DFT results

Within r2SCAN, the (001) surface of MgHf in P4/nmm (remark: on (001), with the saddle 0.26 eV below the gas) is found to have a barrier to splitting gaseous H2O in r2SCAN of 0.00 eV.
the Ni5GeSi(112) surface in #123 was studied in r2SCAN (remark: on (112), next to Ni), where its barrier to splitting gaseous H2O in r2SCAN equals 0.09 eV, its barrier to splitting adsorbed H2O in r2SCAN equals 0.70 eV, its transition-state energy for splitting H2O in r2SCAN equals 0.092 eV and its energy of H2O's fragments side by side in r2SCAN equals -0.97 eV.